Calculated properties

| formula | space group | case | method | remark | result |
|---|---|---|---|---|---|
| tetragonal TiAlN2 | I41/amd | Ni_i, atomically ordered alloy | PBEsol on r2SCAN geometries | not checked against measurements | E_sol(Ni) vs. bulk Ni 6.00 eV |
| Rh dissolved interstitially in amorphous silicon nitride SiN:H with 20% H | - | charge state +2, E_F at midgap, averaged over the lowest-energy site of each cell | r2SCAN+rVV10 on r2SCAN geometries | not checked against measurements; the glass is a bond-switching model; the glass settled further in some cells; the guest binds to a flaw of the glass in some cells | insertion energy relative to bulk Rh 3.75 eV; solution energy referenced to the isolated Rh atom -2.04 eV |
| porous low-k organosilicate glass (SiCOH) with two methyl groups per three Si atoms (simulated as Si27C18O45H54) | - | one NH3 molecule, guest in the most stable position of one cell, its centre 2.71 Å from the nearest atom of the empty glass, nearest guest–host pair H–H at 2.30 Å | rev-vdW-DF2 on r2SCAN+rVV10 geometries | not checked against measurements; the glass is a bond-switching model | incorporation energy E_inc (free-gas reference, negative means bound) -0.38 eV |
| orthorhombic molybdenum hemicarbide | Pbcn | Co_Mo, Δμ_i ≤ 0 and vacancy E_f ≥ 0 as the only bounds on the rich limits, no limits from other compounds | PBEsol on r2SCAN geometries | not checked against measurements | heat of solution of bulk cobalt at the Mo-rich limit 1.14 eV; heat of solution of bulk cobalt at the C-rich limit 0.83 eV |
| an extra Ir atom in amorphous NbN | - | relaxed from the largest voids, mean over sites | DFT (r2SCAN) | not checked against measurements; a learned potential made the glass; the glass settled further at some sites | insertion energy relative to bulk Ir 0.66 eV |
| TiAl3 | I4/mmm | interstitial Cl, most stable site, Cl next to 3 Al and 2 Ti, host Al displaced off the lattice sites, Cl taken from Cl2 gas | r2SCAN+rVV10 on rescaled r2SCAN geometries | not checked against measurements | heat of solution without zero-point correction 3.54 eV; heat of solution with the ZPE correction calculated in r2SCAN 3.58 eV |
| cubic scandium trialuminide | Pm-3m | Mg_Al | PBEsol on r2SCAN geometries | not checked against measurements | solution energy of Mg relative to bulk Mg and bulk Al 0.50 eV |
| hydrogenated amorphous silicon (a-Si:H) containing 10% hydrogen (H12Si108 supercell) | - | one CO2 molecule, most stable site in a single supercell, center 2.36 Å from the nearest unperturbed host atom, shortest guest–host distance d(O–H) = 2.32 Å | r2SCAN+rVV10 | not checked against measurements; a learned potential made the glass; for the intact gas, which may also react with the glass | incorporation energy E_inc (free-gas reference, negative means bound) -0.25 eV; ΔZPE of dissolution 0.02 eV |
| Mo2N | I41/amd | Ag on N's site | PBEsol on r2SCAN geometries | not checked against measurements; the host's order may not be its lowest; the perfect host can distort, which makes this less sure | E_sol(Ag) vs. bulk Ag and N2 7.81 eV |
| an extra Si atom in amorphous TaC | - | relaxed from the largest voids, mean over sites | PBEsol on r2SCAN geometries | not checked against measurements; a learned potential made the glass; the glass settled further at some sites | insertion energy relative to bulk Si -0.44 eV |
| Ti | P63/mmc | Mn on Ti's site | PBEsol on r2SCAN geometries | not checked against measurements | E_sol(Mn) vs. bulk Mn 0.48 eV |
| orthorhombic molybdenum mononitride | Pnma | Ti_Mo | DFT (r2SCAN) | not checked against measurements; the perfect host can distort, which makes this less sure | solution energy of Ti relative to bulk Ti and bulk Mo -2.46 eV |
| TiB2 | P6/mmm | Ni on Ti's site | PBEsol on r2SCAN geometries | not checked against measurements; may not be converged with the cell's size | solution energy of Ni relative to bulk Ni and bulk Ti 4.69 eV |
| Ge dissolved interstitially in amorphous silicon nitride SiN:H with 20% H | - | charge state +1, E_F at midgap, averaged over the lowest-energy site of each cell | r2SCAN+rVV10 on r2SCAN geometries | not checked against measurements; the glass is a bond-switching model; the guest binds to a flaw of the glass in some cells | insertion energy relative to bulk Ge 2.47 eV; solution energy referenced to the isolated Ge atom -1.58 eV |
| Si44N62H26 model of a-SiN:H with 20% hydrogen content | - | one He atom, most stable site in a single supercell, center 2.18 Å from the nearest unperturbed host atom, shortest guest–host distance d(He–H) = 2.25 Å | r2SCAN on r2SCAN+rVV10 geometries | not checked against measurements; the glass is a bond-switching model | incorporation energy E_inc (free-gas reference, negative means bound) 0.11 eV |
| amorphous SiOCN with 11% H and one added Al atom | - | q = 0, ensemble mean over amorphous models, lowest-energy site in each | DFT (r2SCAN) | not checked against measurements; the glass is a bond-switching model | insertion energy relative to bulk Al 0.86 eV; solution energy referenced to the isolated Al atom -2.73 eV |
| cubic tantalum(IV) carbide | Fm-3m | W_Ta, Δμ_i ≤ 0 and vacancy E_f ≥ 0 as the only bounds on the rich limits, no limits from other compounds | optB86b-vdW on r2SCAN geometries | not checked against measurements | heat of solution of bulk tungsten at the Ta-rich limit 0.96 eV; heat of solution of bulk tungsten at the C-rich limit 0.36 eV |
| GeS2 with an amorphous structure | - | one He atom, most stable site in a single supercell, center 3.74 Å from the nearest unperturbed host atom, shortest guest–host distance d(He–S) = 3.74 Å | r2SCAN on r2SCAN+rVV10 geometries | not checked against measurements; a learned potential made the glass | incorporation energy E_inc (free-gas reference, negative means bound) 0.00 eV |
| tetragonal niobium trialuminide | I4/mmm | F_i, energetically preferred site, F with 2 Al and 1 Nb neighbors, referenced to F2 gas | DFT (r2SCAN) | not checked against measurements | heat of solution without zero-point correction -0.70 eV; heat of solution with zero-point correction -0.66 eV |
| cubic metallic rhodium | Fm-3m | S bound to a monovacancy, S neighboring 8 Rh, incl. vacancy formation, μ_S from H2S with H2 as product | r2SCAN+rVV10 on rescaled r2SCAN geometries | not checked against measurements | heat of solution without zero-point correction 1.06 eV; heat of solution with the ZPE correction calculated in r2SCAN 0.96 eV |
| tetragonal tungsten silicide | I4/mmm | Al_W | PBEsol on r2SCAN geometries | not checked against measurements; may not be converged with the cell's size | solution energy of Al relative to bulk Al and bulk W 3.24 eV |
| H-free amorphous silicon oxycarbide with 9 at.% C (Si42C10O64 model) | - | one Ne atom, most stable site in a single supercell, center 2.92 Å from the nearest unperturbed host atom, shortest guest–host distance d(Ne–O) = 2.92 Å | r2SCAN+rVV10 | not checked against measurements; the glass is a bond-switching model | incorporation energy E_inc (free-gas reference, negative means bound) -0.14 eV; ΔZPE of dissolution 0.01 eV |
| orthorhombic nickel monosilicide | Pnma | Pd_Ni, Δμ_i ≤ 0 and vacancy E_f ≥ 0 as the only bounds on the rich limits, no limits from other compounds | RPBE on r2SCAN geometries | not checked against measurements | heat of solution of bulk palladium at the Ni-rich limit 0.18 eV; heat of solution of bulk palladium at the Si-rich limit -0.74 eV |
| an extra Ga atom in phosphosilicate glass with one P to eight Si | - | charge +3, Fermi level at mid-gap, mean over cells' lowest sites | HSE06 on r2SCAN geometries | not checked against measurements; the glass is a bond-switching model | solution energy referenced to the isolated Ga atom 1.62 eV |